First-principles data

orthorhombic In$_2$Ga$_3$P$_4$As (Imm2)
functional: PBE
direction-averaged hole mass m$_h$ (harmonic mean): 0.127 mₑ

MoVS$_3$Te, nanosheet, +1.2% biaxial strain in its plane
functional: PET-OMat-S (machine-learned potential)
total energy per atom referenced to zero strain: 3.359 meV atom⁻¹
mean in-plane 2D stress (positive = tensile): 1.443 N/m

ScCuTe2 (P3m1)
functional: PBEsol
remark: doubtful: the gap is so narrow that the bands may be inverted
effective mass of electrons: 0.57 mₑ

Rh3Cu3Sn2 (R-3m)
functional: PBE
density ρ: 9.998 g/cm^3
nearest-neighbor distance averaged over all atoms: 2.637 Å
cell parameter a: 4.439 Å
lattice parameter c: 21.51 Å
average distance from the Sn site to its 14 nearest neighbors: 2.890 Å

ordered Ba0.5Sr0.5HfO3 (Fm-3m)
functional: HSE06@PBE
calculated band gap: 5.40 eV

SrCu2O3 (Cmmm), at 1.5 GPa
functional: PET-OMat-S (machine-learned potential)
lowest optical phonon frequency at Γ (imaginary shown as negative): 96.60 cm^-1

orthorhombic In$_2$GaAlN$_4$ (Pmm2)
functional: optB88-vdW
remark: doubtful: it includes the strain energy of another functional's geometry
ΔE$_f$: -0.33 eV atom⁻¹

MnCoNi2 (Pmmm), -2.4% uniaxial strain along [100], other dimensions held
functional: PET-OMat-S (machine-learned potential)
total energy per atom referenced to zero strain: 4.597 meV atom⁻¹
uniaxial stress (tension positive): -4.738 GPa

orthorhombic PZT 50/50 (Pmm2)
functional: PBE
longest Pb–X distance (X = first-shell neighbor): 2.931 Å

wurtzite ZnTe (P63mc)
functional: r2SCAN
relative energy vs. the sphalerite-type polymorph: 5.68 meV atom⁻¹

ZnCd2Hg3S3Te3 (Cm), +1% biaxial strain in the (001) plane
functional: PET-OMat-S (machine-learned potential)
total energy per atom referenced to zero strain: 1.424 meV atom⁻¹
average in-plane stress (tensile positive): 0.745 GPa

Sn2SSe (Pmc21)
functional: rVV10
polycrystalline shear modulus in the Voigt-Reuss-Hill approximation: 16.86 GPa
modulus of elasticity (Hill average): 42.75 GPa
Hill-averaged Poisson ratio: 0.268

trigonal Cd$_2$SSe (P3m1), +1.5% uniaxial strain along [11-20]
functional: Stillinger-Weber (force field)
volume: 26.4 Å³/atom

trigonal Hg$_3$SeTe$_2$ (P$\bar{3}$m1)
functional: PBEsol
density ρ: 10.07 g/cm^3
nearest-neighbor distance averaged over all atoms: 2.929 Å
cell parameter a: 4.169 Å
lattice parameter c: 10.25 Å
average distance from the Hg site to its 6 nearest neighbors: 2.953 Å

BN, sheet, -2.4% uniaxial strain along a shortest lattice vector
functional: PBE
lowest optical phonon frequency at Γ (imaginary shown as negative): 799.4 cm^-1

rhombohedral Ga$_5$Al$_2$SbAs$_6$ (R3m)
functional: PBEsol
cell parameter a: 4.057 Å
lattice parameter c: 69.65 Å
density ρ: 4.887 g/cm^3
nearest-neighbor distance averaged over all atoms: 2.466 Å
shortest bond length from As to its first coordination sphere: 2.452 Å
longest As–X distance (X = first-shell neighbor): 2.475 Å

monoclinic Cs$_6$ZnSnS$_6$ (Cm), +1.2% biaxial strain in the (100) plane
functional: PBEsol
volume: 35.9 Å³/atom

triclinic Te$_5$Se$_7$ (P1), +2% biaxial strain in the (001) plane
functional: PBEsol
calculated band gap: 0.00 eV

tetragonal FePtNi$_6$ (P4/mmm)
functional: PET-OMat-S (machine-learned potential)
ΔE$_f$: -0.07 eV atom⁻¹

1T-molybdenum ditelluride (P$\bar{3}$m1), at 1 GPa
functional: LDA
calculated band gap: 0.00 eV
measured: MoTe2 (phase not stated) at ambient pressure: band gap = 1.0 eV (layer-type structure)

tetragonal Mg$_2$SSe (P$\bar{4}$m2), +3.6% biaxial strain in the (001) plane, other dimensions held
functional: PBE
nearest-neighbor distance averaged over all atoms: 2.569 Å
shortest bond length from Se to its first coordination sphere: 2.635 Å
longest Se–X distance (X = first-shell neighbor): 2.635 Å

rhombohedral PtCu$_4$ (R$\bar{3}$m), +1.5% biaxial strain in the (0001) plane, other dimensions held
functional: PBEsol
electronic DOS in a window of about ±0.2 eV centered on the Fermi energy: 0.344 states/eV per atom
total energy per atom referenced to zero strain: 7.152 meV atom⁻¹
average in-plane stress (tensile positive): 6.271 GPa

orthorhombic InGaN$_2$ (Pna2$_1$)
functional: r2SCAN
remark: doubtful: it includes the strain energy of another functional's geometry
relative total energy (P$\bar{6}$m2 phase taken as zero): -314.0 meV atom⁻¹

Mg2Cd3O5 (R3m)
functional: PBEsol
direction-averaged hole mass m$_h$ (harmonic mean): 0.452 mₑ